{"compound": "BaMn2O4", "space_group": "P21/m", "method": "Boltzmann equation in r2SCAN+U", "remark": "without scattering by spins", "ratio of the best direction's lattice thermal conductivity to the worst's at 300 K by the Boltzmann equation in r2SCAN+U": 3.16, "lattice thermal conductivity in its worst direction at 300 K by the Boltzmann equation in r2SCAN+U [W/(m K)]": 3.35, "mean lattice thermal conductivity in r2SCAN+U at 300 K [W/(m K)]": 5.88}
{"compound": "Hf2MoO6", "space_group": "P-1", "method": "Boltzmann equation in r2SCAN+U", "remark": "without scattering by spins", "ratio of the best direction's lattice thermal conductivity to the worst's at 300 K by the Boltzmann equation in r2SCAN+U": 1.67, "lattice thermal conductivity in its worst direction at 300 K by the Boltzmann equation in r2SCAN+U [W/(m K)]": 15.02, "mean lattice thermal conductivity in r2SCAN+U at 300 K [W/(m K)]": 19.4}
{"compound": "orthorhombic CrVO4", "space_group": "Cmcm", "method": "Boltzmann equation in r2SCAN+U", "remark": "without scattering by spins", "ratio of the best direction's lattice thermal conductivity to the worst's at 300 K by the Boltzmann equation in r2SCAN+U": 1.11, "lattice thermal conductivity in its worst direction at 300 K by the Boltzmann equation in r2SCAN+U [W/(m K)]": 26.47, "mean lattice thermal conductivity at 300 K by the Boltzmann equation in r2SCAN+U [W/(m K)]": 28.27}
{"compound": "Bi2CdMnO6", "space_group": "C2/c", "method": "Boltzmann equation in r2SCAN+U", "remark": "without scattering by spins", "ratio of the best direction's lattice thermal conductivity to the worst's at 300 K by the Boltzmann equation in r2SCAN+U": 1.32, "lattice thermal conductivity in its worst direction at 300 K by the Boltzmann equation in r2SCAN+U [W/(m K)]": 2.04, "mean lattice thermal conductivity in r2SCAN+U at 300 K [W/(m K)]": 2.29}
{"compound": "CuFeO3", "space_group": "R-3", "method": "Boltzmann equation in r2SCAN+U", "remark": "without scattering by spins", "ratio of the best direction's lattice thermal conductivity to the worst's at 300 K by the Boltzmann equation in r2SCAN+U": 1.12, "lattice thermal conductivity in its worst direction at 300 K by the Boltzmann equation in r2SCAN+U [W/(m K)]": 14.62, "mean lattice thermal conductivity in r2SCAN+U at 300 K [W/(m K)]": 15.21}
{"compound": "LiNi3O4", "space_group": "C2/m", "method": "Boltzmann equation in r2SCAN+U", "remark": "without scattering by spins", "ratio of the best direction's lattice thermal conductivity to the worst's at 300 K by the Boltzmann equation in r2SCAN+U": 1.29, "lattice thermal conductivity in its worst direction at 300 K by the Boltzmann equation in r2SCAN+U [W/(m K)]": 9.32, "mean lattice thermal conductivity in r2SCAN+U at 300 K [W/(m K)]": 10.8}
{"compound": "nickel selenate (NiSeO4)", "space_group": "Cmcm", "method": "Boltzmann equation in r2SCAN+U", "remark": "without scattering by spins", "ratio of the best direction's lattice thermal conductivity to the worst's at 300 K by the Boltzmann equation in r2SCAN+U": 1.43, "lattice thermal conductivity in its worst direction at 300 K by the Boltzmann equation in r2SCAN+U [W/(m K)]": 9.27, "mean lattice thermal conductivity at 300 K by the Boltzmann equation in r2SCAN+U [W/(m K)]": 10.86}
{"compound": "FeMnO4Si", "space_group": "Pnma", "method": "Boltzmann equation in r2SCAN+U", "remark": "without scattering by spins", "ratio of the best direction's lattice thermal conductivity to the worst's at 300 K by the Boltzmann equation in r2SCAN+U": 2.04, "lattice thermal conductivity in its worst direction at 300 K by the Boltzmann equation in r2SCAN+U [W/(m K)]": 2.31, "mean lattice thermal conductivity in r2SCAN+U at 300 K [W/(m K)]": 3.81}